| formula | system | method | remark | Arrhenius E_a for molecular desorption at 250 °C [eV] | log10 of the desorption prefactor of the molecularly adsorbed species in s⁻¹ at 250 °C | decadic logarithm of the molecular desorption rate constant in s⁻¹ at 150 °C | decadic logarithm of the molecular desorption rate constant in s⁻¹ at 250 °C | decadic logarithm of the molecular desorption rate constant in s⁻¹ at 350 °C |
|---|---|---|---|---|---|---|---|---|
| amorphous SiO2 with 4.1 OH/nm² | bis(acetylacetonato)dicarbonylruthenium adsorbed on a full inhibitor layer of acetic acid (bound by AcOH + OH* → C2H3O2* + H2O; 3.4 per nm²), less one molecule per cell,, surface cell area 1.45 nm² | transition-state theory on r²SCAN+rVV10 | not checked against measurements; one patch of a glass that a learned potential made; the slab has a lower form; with estimated vibrations | 0.88 | 18.7 | 8.2 | 10.3 | 11.6 |